a-InGaZnO$_4$ cooled at a rate of 3 × 10¹² K/s, O atom (bonded to 1 In and 2 Ga; 3.60 Å from the defect) at an O vacancy (charge +2; the missing O was bonded to 2 Ga and 2 Zn; nearest metals Ga at 2.1 Å, Zn at 2.2 Å, Zn at 2.3 Å, Ga at 2.3 Å and In at 3.4 Å)
functional: LAK on r2SCAN geometries
remark: such values missed their lab check; a learned potential made the glass
oxygen-17 quadrupolar coupling C_Q: 4.82 MHz